First-principles data

Within HSE06 hybrid DFT, LiGeSbSe3 (Pmn21) is found to have a theoretical band gap of 0.36 eV.
Within DD-r²SCANH with spin-orbit coupling, CdMg4Te5 (I-4, No. 82) is found to have a theoretical band gap of 3.35 eV.